At the LAK with a full core hole on r2SCAN geometries level, an O atom (neighbours Ga at 1.91 Å (which has 5 O), Zn at 1.97 Å (4 O), Zn at 2.13 Å (4 O), In at 2.15 Å (5 O)) in low-density non-crystalline InGaZnO4 (mass density 5.53 g/cm³) (defect-free quenched configuration #5, spectral broadening 1 eV, measured ZnO peak used as the energy calibration standard) (remark: not checked against measurements; a learned potential made the glass) shows a maximum cross section σ_max of the sole O K-edge absorption peak of 1.18 Mb.